When a (11-20)-oriented ZrNi2Sn surface (P63/mmc, no. 194) (thickness t = 10.6 Å) is calculated with GAM (remark: doubtful: it includes the strain energy of another functional's geometry), the surface energy σ is 1.78 J/m2.

We ran HSE12s+SOC on a (001)-oriented Nb surface (Cccm, no. 66) (thickness t = 14.4 Å) and found that its computed band gap is 0.00 eV. In experiments on bulk Nb (phase not stated), the band gap is 0 eV (a metal, no gap).